- cubic O3Y2 (space group No. 206), interstitial hydrogen neighboring substitutional zirconium on the yttrium site, defect charge -1, C1 point symmetry: HSE06 at r2SCAN's lattice average H–Y bond length over 4 bonds to the defect H 2.309 Å